Crystal  Case  Functional  Remark  Bader charge of the reacting La atom at the transition state [e]  Bader charge of the reacting F atom at the transition state [e]  Bader charge of the reacting H atom at the transition state [e]  Bader charge of the reacting I atom at the transition state [e]
(0001) LaF$_3$ surface  ligand transfer F* + HI → I* + HF, which hands I to a top La atom (originally bonded to 9 F), simulation cell with a 1.33 nm² cross-section parallel to the surface  r2SCAN+rVV10  other bonds change too; the saddle may be that of another motion  2.35  -0.77  0.57  -0.59